Computed values

Compound & Case & Functional & Remark & Energy relative to the average O site, charge +2 [eV] \\
\hline
an O vacancy in amorphous InGaZnO4 of low density (5.24 g/cm³) & mean over O sites bonded to 2 In + 1 Ga + 1 Zn & r²SCAN & a learned potential made the glass; not checked against measurements & -0.07 \\